Simulation summary

We ran r²SCAN on an H atom (of a hydroxyl; nearest O at 0.970 and 2.86 Å; its O has In at 2.17 Å (which has 5 O), In at 2.30 Å (5 O), In at 2.36 Å (5 O)) at two interstitial H from a split H2 (charge 0; as one H on metal and a hydroxyl; the metals nearest to either H are In at 1.8 Å, Zn at 2.3 Å, Zn at 2.4 Å, In at 2.8 Å and In at 2.8 Å) in non-crystalline In-Zn oxide of metal composition In:Zn = 5:1 (remark: such values missed their lab check, which had only other elements; a learned potential made the glass) and found that its ²H quadrupolar coupling constant (C_Q) is 0.290 MHz and its quadrupole asymmetry parameter η is 0.00.
We ran r²SCAN on an H atom (of a hydroxyl; nearest O at 0.967 and 2.63 Å; its O has Zn at 2.04 Å (which has 4 O), Ga at 2.15 Å (5 O), In at 2.31 Å (5 O)) at interstitial H (charge -1; as a hydroxyl; nearest metals Zn at 2.5 Å, Zn at 2.6 Å, Ga at 2.7 Å, In at 2.7 Å and In at 2.8 Å) in amorphous indium gallium zinc oxide with an atomic ratio of In:Ga:Zn = 5:1:6 (remark: such values missed their lab check, which had only other elements; a learned potential made the glass; it may ionize in a larger cell; metals trap two of the electrons, and in HSE06 such forms are almost never as stable as charge +1; includes a lasting rearrangement of the glass) and found that its ²H quadrupolar coupling constant (C_Q) is 0.296 MHz and its quadrupole asymmetry parameter η is 0.03.
We ran LAK on r²SCAN geometries on an H atom (of a hydroxyl; nearest O at 1.031 and 1.44 Å; its O has Zn at 2.01 Å (which has 4 O), Zn at 2.13 Å (4 O), In at 2.28 Å (5 O)) at interstitial H (charge -1; as a hydroxyl; nearest metals Zn at 2.3 Å, In at 2.5 Å, Zn at 2.5 Å, In at 2.7 Å and In at 3.0 Å) in amorphous indium gallium zinc oxide with an atomic ratio of In:Ga:Zn = 3:1:1 (remark: such values missed their lab check, which had only other elements; a learned potential made the glass; metals trap two of the electrons, and in HSE06 such forms are almost never as stable as charge +1) and found that its ²H quadrupolar coupling constant (C_Q) is 0.127 MHz and its quadrupole asymmetry parameter η is 0.13.
When an H atom (of a hydroxyl; nearest O at 0.979 and 2.02 Å; its O has Ga at 2.21 Å (which has 5 O), In at 2.22 Å (5 O), In at 2.32 Å (5 O)) at an O vacancy holding two H (charge +2; as one H on metal and a hydroxyl; the missing O was bonded to 3 In; nearest metals In at 2.1 Å, In at 2.1 Å, In at 2.2 Å, In at 3.0 Å and In at 3.5 Å) in amorphous indium gallium zinc oxide with an atomic ratio of In:Ga:Zn = 4:1:1 is calculated with LAK on r²SCAN geometries (remark: such values missed their lab check, which had only other elements; a learned potential made the glass; the structure isn't a minimum in HSE06), the ²H quadrupolar coupling constant (C_Q) is 0.257 MHz and the quadrupole asymmetry parameter η is 0.07.